Compound  System  Method  Remark  Result
substitutional Ag on one Si site 4.4 Å below the Si-terminated (112) surface of tetragonal MoSi₂  -  rev-vdW-DF2  this method missed its lab check on pure metals  substitution energy E_sub (Ag on the Si site, elemental solid reference states) 2.92 eV
Hf incorporated at one Si lattice site in the uppermost plane of the Si-terminated (111) facet of C54 TiSi₂  axes a < b < c, Hf relaxes off the site  RPBE on rescaled rev-vdW-DF2 geometries  the same calculation in rev-vdW-DF2 missed its lab check on pure metals; the clean surface is partly reconstructed  substitution energy E_sub (Hf on the Si site, elemental solid reference states) 1.08 eV; E_segr from a like site at 4.4 Å depth to this site (negative if exothermic) -0.13 eV
substitutional Ru at a site 2.2 Å below the Rh(111) surface  -  rev-vdW-DF2  this method missed its lab check on pure metals  substitution energy E_sub (Ru on the Rh site, elemental solid reference states) -0.08 eV; E_segr from a like site at 4.3 Å depth to this site (negative if exothermic) -0.10 eV